DFT results

[r2SCAN] tetragonal Mn3Fe2CoNi3 (space group P4mm): density = 7.79 g/cm³, energy above competing phases = 37 meV/atom, cohesive energy = 4.40 eV/atom, states at Fermi level = 0.52 per eV per atom